| crystal | space group | case | functional | remark | result |
|---|---|---|---|---|---|
| heavily doped Si (Fd-3m) with B substituting for 0.463% of the host atoms (2.3×10²⁰ cm⁻³) | - | periodic dopants in charge state q = 0, undoped lattice parameters from r2SCAN, w/o SOC | r²SCAN | not checked against measurements | Fermi-surface band velocity as a fraction of the undoped band's, corrected for folding by the dopant superlattice 0.99; unfolded spectral weight at the Fermi level 99 %; B band character at E<sub>F</sub> 0.9 %; host band weight on the substitution site before doping (at the Fermi surface) 0.5 % |
| amorphous mixed oxide of indium, gallium and zinc in the atomic proportions 4:1:1 | - | O atom (bonded to 3 In; 2.56 Å from the defect) at interstitial H (charge +1; as a hydroxyl; nearest metals In at 2.6 Å, Zn at 2.6 Å, In at 2.7 Å, In at 2.8 Å and Ga at 3.2 Å) | HSE06 on r2SCAN geometries | such values missed their lab check; a learned potential made the glass; the sign means little, as η is near 1 | nuclear quadrupole coupling constant C_Q of ¹⁷O 5.87 MHz |
| gas-phase dissociative electron attachment e⁻ + Mo(iPrCp) → Mo⁻ + iPrCp | - | - | PBE0-D3(BJ)//ωB97X-D3(BJ) | not checked against measurements | thermodynamic energy threshold E<sub>thr</sub> at 0 K 1.79 eV |
| Mo(110) with one threefold-site O atom per two top-layer Mo atoms (2×1 periodicity) | - | Mo atom (bonded to 6 C) of intact adsorbed Mo(CO)6, coverage = 0.89/nm2 | RPBE ΔSCF on r2SCAN+rVV10 geometries | not checked against measurements; at best metastable, as a reacted form is lower; less sure for a transition metal in a compound | Mo 3d5/2 core-level shift vs. Mo bonded to 6 C in gaseous molybdenum hexacarbonyl (adsorbate-free surface work function added) -1.86 eV |
| H-Si(111) surface with each top Si atom singly terminated | - | etch step (*Si)GeH2Cl + HF(g) → *SiH + GeH2ClF(g) (HF breaking the last Ge-Si back bond), supercell cross-section 1.15 nm² | transition-state theory on rev-vdW-DF2//r2SCAN+rVV10 | r2SCAN+rVV10 missed its lab check on barriers | decadic logarithm of the barrier-crossing frequency per vacant site in s⁻¹ from the gas at 1 Torr and 25 °C -23.8; decadic logarithm of the barrier-crossing frequency per vacant site in s⁻¹ from the gas at 1 Torr and 250 °C -12.3; decadic logarithm of the barrier-crossing frequency per vacant site in s⁻¹ from the gas at 1 Torr and 600 °C -6.1; base-10 logarithm of the first-order rate constant in s⁻¹ for reaction of the adsorbed reactant at 25 °C -19.0; base-10 logarithm of the first-order rate constant in s⁻¹ for reaction of the adsorbed reactant at 250 °C -5.8; base-10 logarithm of the first-order rate constant in s⁻¹ for reaction of the adsorbed reactant at 600 °C 1.3 |
| Ir | Fm-3m | lattice vacancy (VIr) | PBEsol + transition-state theory with r2SCAN vibrations | the same calculation in r2SCAN missed its lab check on diffusion in compounds, but not in pure metals | log10(D<sub>defect</sub> / cm² s⁻¹) at 300 °C -24.8 |
| amorphous mixed oxide of indium, gallium and zinc in the atomic proportions 1:1:2 | - | O atom (neighbours Zn at 1.97 Å (which has 4 O), Zn at 2.01 Å (3 O), Zn at 2.03 Å (4 O), In at 2.17 Å (6 O); 3.1 Å from the defect) at an O vacancy (charge 0; the missing O was bonded to 1 Ga and 2 Zn; nearest metals Ga at 1.5 Å, Zn at 1.6 Å, Zn at 2.0 Å, Zn at 3.5 Å and Zn at 3.6 Å) | LAK ΔSCF on r2SCAN geometries | not checked against measurements; a learned potential made the glass | oxygen 1s core-level binding energy minus its mean value in the film without defects -0.23 eV |
| SiO<sub>2</sub> (amorphous, Si:OH = 6:1, model formula Si<sub>36</sub>O<sub>75</sub>H<sub>6</sub>) | - | one NH3 molecule, at the top of the barrier for crossing a ring of 11 Si and 11 O at one periodic cell's bottleneck, centred 2.04 Å from the nearest atom of the undisturbed structure, closest gas–glass contact H–O 2.18 Å | r2SCAN+rVV10 | the glass is a bond-switching model; one of the path's saddles is unconfirmed, so the barrier may be too low; a lower path may be missing | harmonic wavenumber ν̃ of the highest-frequency guest mode in a rigid glass matrix 3550 cm-1; 2nd largest harmonic wavenumber of the guest species with the host immobilized 3530 cm-1; 3rd highest harmonic frequency of the guest (host atoms fixed) 3430 cm-1; harmonic vibrational frequency of the guest's 4th highest mode with the glass atoms frozen 1660 cm-1; harmonic vibrational frequency of the guest's 5th highest mode with the glass atoms frozen 1630 cm-1; harmonic vibrational frequency of the guest's 6th highest mode with the glass atoms frozen 1120 cm-1 |
| aqueous cleavage of the Si-B bond of SiH2(OH)-BH3⁻ (a cluster model of boron-doped silicon) by water | - | adduct-free direct route in pure H₂O, 3 explicit waters in addition to the reactants | r2SCAN-D4/SMD//B3LYP-D4 | this method missed its lab check | ΔG‡ at 25 °C (maximum rise in G from the reactants or any prior minimum) 118.2 kJ/mol; base-10 logarithm of the per-bond Eyring rate (s⁻¹) in neat water at 25 °C -7.9 |
| C | Fd-3m | N at a substitutional site (NC), -1 charge state, 1 × 10²⁰ defects per cm³, at 300 K within the relaxation time approximation, excluding scattering by free carriers | HSE06 (partly with r2SCAN force constants) + T-matrix and Boltzmann transport | the same calculation in r2SCAN missed its lab check on dopants that give free carriers; from a small supercell, whose images affect the defect strongly | frequency below which phonons contribute 50% of κ<sub>L</sub> 6.7 THz; phonon mean free path (MFP) at which cumulative κ reaches 50% of the total 1400 nm |
| Chevrel-phase NaMo<sub>6</sub>Se<sub>8</sub> | - | relaxed using the r2SCAN functional | r2SCAN+SOC + Boltzmann transport with a constant mean free path | the same calculation in r2SCAN missed its lab check | 295 K Hall concentration (unsigned, from the mean Hall coefficient) 0.492 ×10²² cm⁻³; carrier Hall mobility normalised to a mean free path of 1 nm at 295 K 2.59 cm²/(V s) |
| 1,2,4-triazole adsorbed on Ru(0001), with a quarter layer of O in hcp hollows (2×2) | - | coverage 0.99 per nm², intact | r2SCAN+rVV10 | - | shortest adsorbate–surface N–Ru distance 2.14 Å; smallest H-acceptor separation among adsorbate-donated N-H···O hydrogen bonds 1.75 Å; largest Δd(N-H) on adsorption 0.022 Å; largest Δd(C-N) on adsorption -0.017 Å; largest change in nitrogen-nitrogen bond length on adsorption 0.005 Å |
| HfF<sub>4</sub>(s) | C2/c | etch reaction HfF4(s) + 2 Hhfac(g) → HfF2(hfac)2(g) + 2 HF(g) | r2SCAN+rVV10 | - | overall reaction energy per removed atom 2.20 eV |
| gaseous InMe2(SiMe3)⁺ | - | doublet, cation of: dimethyl(trimethylsilyl)indium | ωB97X-D3(BJ) | - | distance from the indium centre to a ligand carbon atom 2.109 Å; In–Si interatomic distance 2.803 Å; angle between two In–C bonds 154 °; ∠C–In–Si 103 ° |
| gaseous CuCp(C2Me2) | - | name: (2-butyne)(cyclopentadienyl)copper | B2GP-PLYP-D3(BJ)//ωB97X-D3(BJ) | not checked against measurements; the ion is at best metastable | E(neutral) − E(anion) at the anion's equilibrium geometry 1.96 eV |
| SiHOC(CH<sub>3</sub>)(CHC(CH<sub>3</sub>)(O))* → acac* + SiH* on the Ru/Si-terminated (110) surface of CsCl-type RuSi | - | acac: acetylacetonate | optB88-vdW//rev-vdW-DF2 | the same calculation in rev-vdW-DF2 missed its lab check; close to its periodic image, so may depend on the cell's size | forward barrier E<sub>a</sub>,fwd, referenced to the adsorbed reactant 0.81 eV |
| amorphous mixed oxide of indium, gallium and zinc in the atomic proportions 1:3:2 | - | In atom (with a share of the trapped electrons; neighbours O at 2.23, 2.36 and 2.37 Å; nearest metal Ga at 3.01 Å; 3.85 Å from the defect) at interstitial H (charge -1; as a hydroxyl; nearest metals Ga at 2.4 Å, Ga at 2.5 Å, Ga at 2.5 Å, Ga at 2.7 Å and In at 3.3 Å) | LAK on r2SCAN geometries | such values missed their lab check, which had only other elements; a learned potential made the glass; it may ionize in a larger cell; metals trap two of the electrons, and in HSE06 such forms are almost never as stable as charge +1 | ¹¹⁵In nuclear quadrupole coupling constant (C_Q) 244 MHz; EFG asymmetry parameter η 0.79 |
| O-site Cl dopant in a-InGaZnO<sub>4</sub> (270 K/ps quench) | - | O site coordinated by one Ga (1.84 Å), two Zn (2.05, 2.18 Å) and one In (2.14 Å) in the pristine host, Fermi level at CBM, relative to ½Cl<sub>2</sub> and ½O<sub>2</sub> | HISS | a learned potential made the glass; not checked against measurements; one site in one model | E<sub>form</sub>, charge state +1 3.13 eV; E<sub>form</sub>, charge state -1 3.33 eV |
| (B, Y)-codoped w-AlN with B on 4.17% and Y on 4.17% of cation sites | - | unstressed, disorder represented by a single Al<sub>44</sub>B<sub>2</sub>Y<sub>2</sub>N<sub>48</sub> quasirandom cell | r2SCAN+rVV10 | - | crystal volume per cation-sublattice site 20.85 Å^3; lattice parameter ratio c/a 1.599; mean u parameter 0.3817 |
| gas-phase reaction AlMe2(CH2Ph) → AlMe2 + CH2Ph | - | - | PBE0-D3(BJ) | not checked against measurements | BDE at 298 K 280.4 kJ/mol; entropy change of the reaction at 298 K and 1 bar 170 J/(mol K) |
| single gas-phase pair of neutral Rb and Pd atoms | - | lowest-lying state found, measured from the free-atom dissociation limit | scalar-relativistic CCSD(T) | not checked against measurements | V(r = 0.45 Å) 3474.0 eV; V(r = 0.5 Å) 2493.8 eV; V(r = 0.6 Å) 1398.2 eV; V(r = 0.7 Å) 842.6 eV; V(r = 0.8 Å) 517.2 eV; V(r = 0.9 Å) 314.4 eV |
| bare Si<sub>0.5</sub>Ge<sub>0.5</sub>(100) slab with surface dimers buckled in a p(2 × 2) pattern | - | N atom (in C2H6N; bonded to 2 C, and to Si of the surface) of reacted SiMe2(NMe2)2 (split into C4H12NSi (on Ge and Si) and C2H6N (on Si)), coverage = 0.82/nm2 | r2SCAN on r2SCAN+rVV10 geometries | one random arrangement of the alloy; other products may be lower | N Bader charge (ground state) -1.54 e; final-state Bader charge of N, including the core-hole charge -1.35 e; Bader electrons gained by the adsorbate upon core-hole creation (overestimates the charge transfer) 0.19 |
| gaseous SnH2(vinyl) | - | name: dihydrido(vinyl)tin | PBE0-D3(BJ)//ωB97X-D3(BJ) | not checked against measurements | IP_vert 7.74 eV; first adiabatic ionization energy 7.00 eV; EA_vert 1.20 eV; AEA 1.80 eV; E(neutral) − E(anion) at the anion's equilibrium geometry 2.31 eV |
| gas-phase dissociative electron attachment e⁻ + n-C4H10 → nBu⁻ + H | - | parent molecule: butane | CCSD(T)//ωB97X-D3(BJ) | not checked against measurements | thermodynamic energy threshold E<sub>thr</sub> at 0 K 4.28 eV |